Computed values

Calculations on GaMe3 adsorbed on fluorinated α-Al2O3(0001), with 5.1 terminal F and 5.1 bridging F per nm² (coverage 0.73 per nm², intact) with rev-vdW-DF2//r2SCAN+rVV10 (remark: not checked against measurements; partly dissociated, with a bond stretched by over 18%; at best metastable, as a reacted form is lower in r2SCAN+rVV10; a bond of the surface opens) yield an adsorption energy (negative if bound) of -0.83 eV.

Calculations on an O atom (bonded to 2 Al at 1.85 to 1.94 Å, 1 Hf at 2.29 Å and 1 Zr at 2.34 Å; 2.4 Å from the defect's centre; 0.3 Å into the amorphous Al2O3 from the interface) at an O vacancy (charge 0; at the interface) in a stack of o-Hf₀.₅Zr₀.₅O₂(100)/a-Al₂O₃ heterostructure with r2SCAN ΔSCF on HSE06 geometries (remark: atoms' shifts narrowly missed their lab check; one small model of the interface; the alloy is an ordered stand-in) yield a core-level O 1s binding-energy shift (relative to the same atom without the defect) of 0.01 eV.

Calculations on one Kr atom in vitreous La₂Si₂O₇ (guest in the most stable position of one cell, its centre 2.86 Å from the nearest atom of the empty glass, nearest guest–host pair Kr–O at 3.01 Å) with r2SCAN+rVV10 (remark: not checked against measurements; a learned potential made the glass) yield a solution energy (from the free gas, negative if bound) of -0.03 eV and a zero-point correction to the solution energy of 0.02 eV.

With HSE06 (partly with r2SCAN force constants) + T-matrix and Boltzmann transport, we obtain for substitutional Te in elemental silicon (charge q = 0, n_def = 1×10²⁰ cm⁻³) (remark: the same calculation in r2SCAN missed its lab check; rough, as its electronic state depends on the k-points; the force constants are rough) a reduction of the lattice thermal conductivity at 300 K of 66 % and an added thermal resistivity at 300 K of 11 m K/kW.

With r2SCAN+rVV10//rev-vdW-DF2, we obtain for (CH3)2NNH2 adsorbed on Ru(0001) precovered with 1.3 hfac per nm² (1.59 nm² cell, hfac: hexafluoroacetylacetonate) (remark: the same calculation in rev-vdW-DF2 missed its lab check on clean surfaces; the clean surface's cell may differ in width) a change in adsorption energy from the clean surface (positive if weaker) of -0.66 eV.

With r2SCAN on r2SCAN+rVV10 geometries, we obtain for a surface Pd atom (bonded to 9 Pd, and to Cl of the adsorbate; level with the adsorbate-free surface's top heavy atom; one of 2 alike) beside intact adsorbed MoO2Cl2 on clean Pd(111) (θ = 0.95 nm⁻²) (remark: at best metastable, as a reacted form is lower) a Bader charge of Pd (ground state) of 0.08 e and a Bader charge of Pd (with the core hole, counting its charge) of 0.24 e.

With r2SCAN meta-GGA, we obtain for the 12 O atoms (those within 4 Å of the defect) at an O vacancy (charge 0; the missing O was bonded to 1 In and 2 Zn; nearest metals Zn at 1.8 Å, In at 1.8 Å, Zn at 1.8 Å, In at 3.4 Å and In at 3.4 Å) in amorphous In-Ga-Zn oxide (In:Ga:Zn = 1:3:2) (remark: not checked against measurements; a learned potential made the glass) a mean initial-state O 1s binding-energy shift (relative to the same atoms without the defect) of 0.02 eV.

With r2SCAN ΔSCF on r2SCAN+rVV10 geometries, we obtain for a Cl atom (bonded to Ga of the surface) of reacted SiCl4 (split into Cl3Si (on As) and Cl (on Ga)) on pristine In₀.₅Ga₀.₅As (110) facet (θ = 0.69 nm⁻²) (remark: its lab check passed, but had no case like this; the alloy is an ordered stand-in; other products may be lower) a core-level Cl 2p3/2 binding energy (from the vacuum level of the adsorbate-free surface, calibrated to one measured line) of 202.77 eV.